Computed values

| Formula | Space group | Method | Remark | Result |
|---|---|---|---|---|
| LaPdGa | P-6m2 | PET-OMAD-S (machine-learned potential) | doubtful: it relaxed to a cell whose proportions differ from the given one's by over 8% | elastic stiffness coefficient c44 17.57 GPa; VRH Poisson's ratio 0.417; longitudinal wave velocity of the polycrystalline aggregate 3.361 km/s; polycrystalline shear wave velocity 1.268 km/s; Debye temperature from elastic constants 153.6 K |
| VFe2 | I4/mmm | SevenNet-0 (machine-learned potential) | - | elastic stiffness coefficient c44 86.35 GPa; VRH Poisson's ratio 0.392 |
| BaAl2GeO6 | R-3 | MACE-MPA-0+D3(BJ) (machine-learned potential) | - | elastic stiffness coefficient c44 17.28 GPa; VRH Poisson's ratio 0.325 |
| Zr6AlSi | P-6m2 | PET-OMAD-S (machine-learned potential) | - | elastic stiffness coefficient c44 48.25 GPa; VRH Poisson's ratio 0.390 |
| ordered Be3Cd0.5Hg0.5Te4 | F-43m | DFT (PBEsol) | - | elastic stiffness coefficient c44 35.07 GPa; median of the energy distribution of optical transitions 4.620 eV; VRH Poisson's ratio 0.280; longitudinal wave velocity of the polycrystalline aggregate 4.009 km/s; polycrystalline shear wave velocity 2.216 km/s; Debye temperature from elastic constants 251.5 K |
| CoGaGe | P4/nmm | DFT-LDA | doubtful | elastic stiffness coefficient c44 77.94 GPa; VRH Poisson's ratio 0.285; longitudinal wave velocity of the polycrystalline aggregate 5.576 km/s; polycrystalline shear wave velocity 3.055 km/s; Debye temperature from elastic constants 424.6 K |
| Hf5Au3 | P4/mmm | PET-OMat-S (machine-learned potential) | - | elastic stiffness coefficient c44 67.99 GPa; VRH Poisson's ratio 0.344; longitudinal wave velocity of the polycrystalline aggregate 3.527 km/s; polycrystalline shear wave velocity 1.721 km/s; Debye temperature from elastic constants 211.1 K |
| CdCrRh2 | P4/mmm | PET-OMat-S (machine-learned potential) | - | elastic stiffness coefficient c44 78.36 GPa; VRH Poisson's ratio 0.321; longitudinal wave velocity of the polycrystalline aggregate 4.079 km/s; polycrystalline shear wave velocity 2.093 km/s; Debye temperature from elastic constants 283.2 K |